First-principles data

We ran r²SCAN+rVV10 on a neutral vacant Se site in LaKTeSe [R3m] and found that its change in net magnetic moment per vacancy is 1.07 Bohr magnetons.
When a neutral vacant S site in Y$_{2}$CsAsS$_{2}$ [P-3m1] is calculated with r²SCAN, the change in net magnetic moment per vacancy is 1.04 Bohr magnetons.
We ran r²SCAN on a neutral N vacancy in Mn5FeCr6N12 [Cmmm] and found that its change in net magnetic moment per vacancy is 0.47 Bohr magnetons.
When a neutral vacant Sc site in Ga$_{4}$Co$_{8}$Sc$_{18}$GeSi [P4/mmm] is calculated with r²SCAN, the change in net magnetic moment per vacancy is -2.69 Bohr magnetons.